At the r²SCAN+rVV10 level, the Ca₃Sn₂Se₂S₃ (114) surface in I4/mmm shows a surface energy of 0.6 J/m2.
According to r2SCAN meta-GGA, HgZn₂O₃ in Fdd2 has a bulk modulus of 127 GPa.
At the r²SCAN+rVV10 level, Ta₄AgSe₂ in I4/mmm shows a bulk modulus of 123 GPa.
According to r²SCAN+rVV10, Ba₃LaSb₂ in Immm has a magnetic moment of 0.0 μB/atom.
At the r²SCAN+rVV10 level, RbNaBa₅Sc₄Sn₄ in I4mm shows an elongation of the equilibrium shape of 1, a flatness of the equilibrium shape of 3.14, a share of the equilibrium shape on its main form of face of 62 %, a mean surface energy of the equilibrium shape of 0.37 J/m², a formation energy of a 5 nm particle of -0.386 eV per atom and a sphericity of the equilibrium shape of 0.73.
At the r2SCAN meta-GGA level, Ti7Ta5Pd16 in Pmmm shows a density of 11.12 g/cm³, an energy above competing phases of 3 meV/atom, a cohesive energy of 5.48 eV/atom and a states at Fermi level of 0.63 per eV per atom.
According to HSE06+D3, CdAl₂Se₂S₂ in R3̄m has a theoretical least direct gap of 2.79 eV, a theoretical band gap with spin-orbit coupling of 2.69 eV, a density of 4.11 g/cm³ and an energy above competing phases of 95 meV/atom.
According to HSEsol, Cs7LiPt4Br8Cl16 in Cmm2 has an electronic permittivity of 3.13, a lowest optical vibration at Γ of 24 cm⁻¹ and a highest vibration at Γ, with the longitudinal shift of 352 cm⁻¹.
According to r2SCAN meta-GGA, the ScCoGa₅ (001) surface in P4/mmm (no spin) has a surface energy of 1.2 J/m2.
Experiment gives PbMoO4 (I41/a) a shear modulus of 25 GPa (wulfenite, single crystal, 298 K, isotropic average) and a Young's modulus of 66 GPa. According to r²SCAN+U, wulfenite (PbMoO₄) has a shear modulus of 26 GPa and a Young's modulus of 70 GPa.
According to r2SCAN meta-GGA, GaCr(BO₃)₂ in R3̄ has a volume of 9 Å³/atom.
According to HSE06 without dispersion (on r²SCAN+D4's structures), Ta₃Nb₂O₁₁ClF in P1 (scheme: MBD-FI, parts: layers) has an exfoliation energy in HSE06 without a dispersion term of -0.7 meV/Å².
At the r2SCAN meta-GGA level, NdIr₂Si₂ in P4/nmm shows a density of 11.32 g/cm³, an energy above competing phases of 26 meV/atom and a states at Fermi level of 0.48 per eV per atom.
According to r²SCAN+rVV10, PdAlTe₂ in P3̄m1 has a magnetic moment of 0.0 μB/atom.
At the r²SCAN+rVV10 level, Y₂PtN₂ in I4/mmm shows a density of 8.95 g/cm³, an energy above competing phases of -34 meV/atom, a cohesive energy of 6.55 eV/atom and a states at Fermi level of 0.06 per eV per atom.
According to r2SCAN meta-GGA, Ba₂SrMoO₆ in P2₁/c has a shear modulus of 37 GPa and a Young's modulus of 101 GPa.
At the DFT (PBEsol) level, Hf3Zr2TiC4N2 in Pmma shows a magnetic moment of 0.0 μB/atom.
According to HSE06 hybrid DFT, Ag₂Ge₁₃O₂₄ in Pm has a theoretical band gap of 0.0 eV.
At the r2SCAN meta-GGA level, Ni2Ga2Ge in P-3m1 shows a formation energy of -0.3 eV/atom.
According to r2SCAN meta-GGA, Ba₆ZrTi₄TaN₁₂ in P2₁/m has a volume of 16 Å³/atom.
At the r2SCAN meta-GGA level, MgIr in P6₃/mmc (remark: the magnetic order is undecided) shows a magnetic moment of 0.2 μB/atom.
At the HSE06 hybrid DFT level, Co₈OsO₄(SO₄)₇ in Pm shows a volume of 12 Å³/atom.
At the r²SCAN+U level, Zn₄FeAlO₇ in P2/m shows a formation energy of -1.9 eV/atom.
According to r2SCAN meta-GGA, Rh₂InSn₂Sb in Fmm2 has a bulk modulus of 121 GPa.
At the r2SCAN meta-GGA level, Ac₂ThV₂N₆ in I4/mmm (remark: the magnetic order is undecided) shows a largest atomic moment of 0.14 μB, a magnetisation of 0.00 T, a size of the spin polarisation at Fermi level of 0.00 % and a lead of parallel spins over the best other order of -2.8 meV per magnetic atom.
According to r²SCAN+rVV10, MgIn₄Te₄ in C2/m has a volume of 32 Å³/atom.
According to MS2, cubic double perovskite Sr₂AlTaO₆ has a volume of 12 Å³/atom.
In the lab, CaWO4 (I41/a) shows a density of 6.12 g/cm³ (293 K). According to r2SCAN meta-GGA, CaWO4 in I41/a has a density of 6.13 g/cm³, an energy above competing phases of -135 meV/atom and a cohesive energy of 6.44 eV/atom.
At the r2SCAN meta-GGA level, Ca₂MgMoO₆ in P2₁/c shows a shear modulus of 86 GPa and a Young's modulus of 215 GPa.
At the r²SCAN, with faces that a learned potential relaxed and DFT didn't level, ZrGeO₄ in I4₁/a shows a formation energy of a 5 nm particle, from slabs that a learned potential relaxed and DFT didn't of -2.662 eV per atom.
According to r2SCAN meta-GGA, NaCl-type LaO has a volume of 17 Å³/atom.
According to r²SCAN0, Sr₂ZrO₄ in Pbca has a formation energy of -3.4 eV/atom.